Simulation summary

1. La$_2$Ni$_2$Ga (100) surface (space group C2/c, no. 15), t$_{film}$ = 13.6 Å: DFT (PBEsol) surface energy 1.02 J/m^2
2. In$_4$GaP$_5$ (100) surface (space group I-4m2, no. 119), t$_{film}$ = 6.1 Å: r2SCAN meta-GGA surface energy 0.79 J/m^2
3. SrIn$_2$I$_4$ (100) surface (space group C2/m, no. 12), t$_{film}$ = 12.2 Å: r2SCAN meta-GGA surface energy 0.05 J/m^2
4. YIr$_2$B$_2$ (010) surface (space group Fddd, no. 70), t$_{film}$ = 4.6 Å: DFT (PBEsol) surface energy 2.11 J/m^2
5. CsCl-type LaTl (110) surface, t$_{film}$ = 5.5 Å: r2SCAN+SOC (remark: doubtful: it includes the strain energy of another functional's geometry) surface energy 0.77 J/m^2
6. Au2GaSb (space group I-42d), (110) surface, 6.4 Å film: PET-OMat-S (machine-learned potential) (remark: doubtful: the cell's symmetry or starting geometry may have kept it from a lower structure) surface energy 0.28 J/m^2
7. TiSiSb (space group P4/nmm), (100) surface, 10.8 Å film: vdW-DF-cx (remark: doubtful: it includes the strain energy of another functional's geometry) surface energy 1.74 J/m^2
8. NbRu$_5$Al$_4$ (110) surface (space group P4/mmm, no. 123), t$_{film}$ = 8.6 Å: SG4 (remark: doubtful: it includes the strain energy of another functional's geometry) surface energy 2.61 J/m^2
9. ScNiSn (10-10) surface (space group P-62m, no. 189), t$_{film}$ = 12.3 Å: BEEF-vdW (remark: doubtful: it includes the strain energy of another functional's geometry) surface energy 1.42 J/m^2
10. Zn$_5$S$_4$Se (100) surface (space group I-4m2, no. 119), t$_{film}$ = 7.7 Å: vdW-DF2 (remark: doubtful: it includes the strain energy of another functional's geometry) surface energy 0.45 J/m^2
11. TiNb$_2$Si$_2$ (100) surface (space group P4/mbm, no. 127), t$_{film}$ = 10.0 Å: DFT-LDA (remark: doubtful: it includes the strain energy of another functional's geometry) surface energy 3.13 J/m^2
12. Rb$_2$PdH$_2$ (001) surface (space group I4/mmm, no. 139), t$_{film}$ = 19.0 Å: DFT-LDA (remark: doubtful: it includes the strain energy of another functional's geometry) surface energy 0.14 J/m^2
13. KTaO3 (space group R-3), (11-20) surface, 10.9 Å film: r2SCAN+rVV10 surface energy 0.76 J/m^2
14. HfTiNbSi6 (space group Imm2), (110) surface, 9.1 Å film: MS-B86bl (remark: doubtful: it includes the strain energy of another functional's geometry) surface energy 1.58 J/m^2
15. BaRuV2O8 (10-10) (space group P-3m1), 14.3 Å thick film: DFT (PBEsol) surface energy 1.33 J/m^2
16. Sc$_3$Ir$_2$Co (10-10) surface (space group P-3m1, no. 164), t$_{film}$ = 11.6 Å: r2SCAN meta-GGA (remark: doubtful) surface energy 2.08 J/m^2